DFT results

- ZrTa₃Pt₂Ge₄ (Cm), +1% strain applied along the [001] axis: r2SCAN+SOC DOS within ~0.2 eV of E_F 0.351 states/eV per atom